Computed values

crystal  symmetry  theory  wire grid polarizer contrast ratio at 193 nm [dB]  TM transmittance of the wire-grid polarizer at 193 nm [%]
Ba2U2O7  Imma  Meep, on r²SCAN with the gap of HSE06  17.1  30